Computed values

rhombohedral Cu1 Ni1 Sr2 [R3m]
functional: MACE-MPA-0 (machine-learned potential)
remark: without LO-TO splitting
highest-frequency Γ mode without LO–TO splitting: 183 1/cm

monoclinic As1 Ba2 Hg1 Sb1 [P2$_1$/m]
functional: PET-OMat-S (machine-learned potential)
remark: without LO-TO splitting
highest-frequency Γ mode without LO–TO splitting: 188 1/cm